Simulation summary

| Crystal | Space group | Method | Result |
|---|---|---|---|
| Mg14NiCu | Amm2, #38 | DFT (r2SCAN) | average Bader volume of Mg 13.7 Å^3; average Bader volume of Ni 46.4 Å^3; average Bader volume of Cu 42.2 Å^3 |
| Nb2VZn | P4/mmm | DFT (r2SCAN) | average Bader volume of Nb 17.2 Å^3; average Bader volume of V 12.8 Å^3; average Bader volume of Zn 16.0 Å^3 |
| Pd6SnTe2 | I4mm | DFT (r2SCAN) | average Bader volume of Pd 17.0 Å^3; average Bader volume of Sn 15.7 Å^3; average Bader volume of Te 26.6 Å^3 |
| Ag6ReBr12 | R-3, #148 | r2SCAN+rVV10 | average Bader volume of Ag 20.2 Å^3; average Bader volume of Re 14.6 Å^3; average Bader volume of Br 30.8 Å^3 |
| Nb2V3Si | P6_3/mmc, #194 | DFT (r2SCAN) | average Bader volume of Nb 16.2 Å^3; average Bader volume of V 12.5 Å^3; average Bader volume of Si 17.8 Å^3 |
| CaHfZn17 | R3m | DFT (r2SCAN) | average Bader volume of Ca 13.5 Å^3; average Bader volume of Hf 17.3 Å^3; average Bader volume of Zn 15.1 Å^3 |
| C2H9N4O4PS | P-1, #2 | r2SCAN+rVV10 | average Bader volume of C 6.0 Å^3; average Bader volume of H 2.4 Å^3; average Bader volume of P 2.9 Å^3; average Bader volume of O 16.9 Å^3; average Bader volume of N 16.1 Å^3; average Bader volume of S 33.4 Å^3 |
| UPb | I4_1/amd, #141 | DFT (r2SCAN) | average Bader volume of U 26.1 Å^3; average Bader volume of Pb 32.6 Å^3 |